Computed values

cobalt in P6$_3$/mmc, #194, step along the [$\bar{1}$2$\bar{1}$0] direction, of the type produced by an offcut toward (0001), on the (10$\bar{1}$1)-oriented surface, (20$\bar{2}$3) vicinal slab, no reconstruction, step height 1 layer, terrace width 10.0 Å, short first interlayer spacing on the terrace, second-lowest-energy step-edge termination (PBEsol), minimum coordination number 7 at Co | LDA on rescaled PBEsol geometries (remark: the same calculation in r2SCAN+rVV10 missed its lab check; depends on the convention for the terraces' area, here their perpendicular projection) | step formation energy E$_{step}$ per unit cell along the step: 312 meV | ledge energy per unit length: 128.6 meV/Å